DFT results

SrMgAg$_5$ in I$\bar{4}$m2, #119, neutral strontium self-interstitial, 28-atom cell, chemical potentials of the pure elements; DFT-PBEsol; energy of formation: 3.90 eV
K$_2$CdAsH in P2$_1$/m, #11, indium-on-cadmium substitution, 1 in every 8 substituted; OFR2 (remark: doubtful: it includes the strain energy of another functional's geometry); substitutional energy: 0.80 eV
ScSb3Se4Te2 in Pm; r2SCAN+D3(BJ)-ATM+SOC; directionally averaged hole effective mass (harmonic mean): 0.220 m_e
MnB2 in P6/mmm; PBEsol+DMFT; largest screened d-shell local moment in the paramagnetic phase: 1.593 Bohr magnetons; max. instantaneous d moment: 2.351 Bohr magnetons
monoclinic BaCO$_3$ in P2$_1$/m, #11, neutral interstitial copper atom, 40-atom host supercell; DFT-PBEsol; total magnetic moment per cell: 1 Bohr magnetons; highest spin magnetic moment among all atomic sites: 0.297 Bohr magnetons
LaIrPdGa$_2$(100) surface in P4/nmm, #129, 4.3 Å thick layer; DFT-HSE06; workfunction: 3.39 eV
Au5In in P2/m, (110) surface, 11.4 Å film; WC (remark: doubtful: it includes the strain energy of another functional's geometry); surface energy γ: 1.20 J m⁻²
AgHg$_2$AlS$_4$(100) surface in I$\bar{4}$2m, #121, 5.8 Å thick layer; DFT (LDA); electron affinity (EA): 4.41 eV
Li$_2$BaMg$_2$Si$_2$ in R$\bar{3}$m, #166, gold-on-lithium substitution, 1 in every 14 substituted; r2SCAN+SOC; substitutional energy: -0.39 eV
IrCo(10$\bar{1}$1) surface in P$\bar{3}$m1, #164, 4.4 Å thick layer; HISS; calculated E$_{gap}$: 0.00 eV
Cs$_2$SnF$_6$ in Fm$\bar{3}$m, #225; DFT-HSE06; bulk elastic modulus: 13 GPa
NaGaGeO$_4$ in I$\bar{4}$, #82, neutral interstitial fluorine atom, 35-atom host supercell; DFT-r2SCAN; total magnetic moment per cell: 1 Bohr magnetons; highest spin magnetic moment among all atomic sites: 0.629 Bohr magnetons
Ti$_6$W$_3$Co$_2$Ni in Cmmm, #65; PET-OMat-S (machine-learned potential); enthalpy of formation: -0.20 eV atom⁻¹
La$_2$Rh$_4$InSn$_3$ in P$\bar{4}$m2, #115, neutral indium self-interstitial, 30-atom cell, chemical potentials of the pure elements; MACE-MPA-0 (machine-learned potential); energy of formation: 1.35 eV
AuSn(001) surface in Pnma, #62, 11.1 Å thick layer; DFT-PBEsol; average nearest-neighbour interatomic distance: 2.801 Å; film thickness (nucleus to nucleus): 9.172 Å; shortest interatomic distance: 2.769 Å
PbSnS$_2$(010) surface in Pmmn, #59, 11.7 Å thick layer; DFT-PBEsol; electron affinity (EA): 3.36 eV
Sc$_2$IrAl in P4/mmm, #123, neutral scandium-on-aluminum antisite, 32-atom host supercell; DFT-r2SCAN; N(E) within ~0.4 eV of E$_F$: 0.581 states/eV per atom
TiV$_2$Mo(110) surface in Fm$\bar{3}$m, #225, 6.5 Å thick layer; DFT-r2SCAN; average nearest-neighbour interatomic distance: 2.575 Å; film thickness (nucleus to nucleus): 4.516 Å; shortest interatomic distance: 2.541 Å
ScZr$_2$In$_3$(100) surface in Cmmm, #65, 13.2 Å thick layer; DFT-r2SCAN; N(E) within ~0.2 eV of E$_F$: 0.844 states/eV per atom
CdHg$_4$Se$_2$Te$_3$(11$\bar{2}$0) surface in R3m, #160, 4.5 Å thick layer; DFT (LDA); electron affinity (EA): 3.65 eV
Fe$_{15}$Pd in Pm$\bar{3}$m, #221, neutral palladium-on-iron antisite (site 4 of 4), 32-atom host supercell; DFT-r2SCAN (remark: doubtful: the result may have an error that comes from the set-up or the analysis); average displacement of first-nearest-neighbor atoms away from the defect site: 0.032 Å
Sr$_4$NbSb$_3$O$_{14}$ in Cm, #8; PBEsol0; calculated E$_{gap}$: 3.08 eV
Nb2CSe2, N substituting for C in a sheet, 1 in 9; DFT-r2SCAN; N(E) within ~0.4 eV of E$_F$: 0.236 states/eV per atom
Ti$_3$N in R$\bar{3}$c, #167; r2SCAN+SOC; N(E) within ~0.4 eV of E$_F$: 0.725 states/eV per atom
AuCu$_8$ in I4/mmm, #139; MS-B86bl; calculated E$_{gap}$: 0.00 eV
SnSi$_6$C$_2$Ge$_5$ in P1, #1; GFN1-xTB (tight binding); N(E) within ~0.4 eV of E$_F$: 0.104 states/eV per atom
Rh$_2$NiPtGe$_2$ in P$\bar{4}$m2, #115; DFT-HSE06; N(E) within ~0.4 eV of E$_F$: 0.334 states/eV per atom; mixing energy relative to RhPtGe and RhNiGe in the F$\bar{4}$3m structure: 12.78 meV atom⁻¹
Mg6CoSn2 in P-62m, neutral Sn-on-Mg antisite (8-fold site), 27-atom cell, from the pure elements; DFT-r2SCAN (remark: doubtful: it includes the strain energy of another functional's geometry); energy of formation: -0.47 eV
Ba2SiSeS4 in Cm; DFT-HSE06; calculated E$_{gap}$: 2.08 eV
Ga$_5$Al$_3$P$_5$As$_3$ in P1, #1, silicon-on-aluminum substitution (next to 1 As, 1 Ga and 2 P), 1 in every 6 substituted; DFT (LDA) (remark: doubtful: it includes the strain energy of another functional's geometry); substitutional energy: 1.02 eV
La$_8$Ge$_3$Se$_5$ in R$\bar{3}$m, #166, neutral selenium vacancy (site 3 of 3), 32-atom cell, chemical potentials of the pure elements; DFT-HSE06 (remark: doubtful: it includes the strain energy of another functional's geometry); energy of formation: 4.90 eV
LaTa$_2$Ir$_2$ in I4/mmm, #139; DFT-r2SCAN; N(E) within ~0.4 eV of E$_F$: 0.581 states/eV per atom